Simulation summary

## BaSrNiPtPb6 (space group Amm2)
rMGGAC results
near-Fermi-level density of states (DOS, window half-width ≈ 0.4 eV): 0.409 states/eV per atom

## SrZnIn2Sn (space group I4mm), (100) surface, 4.7 Å film
HSE12s results
remark: doubtful: it includes the strain energy of another functional's geometry
specific surface energy: 0.57 J/m²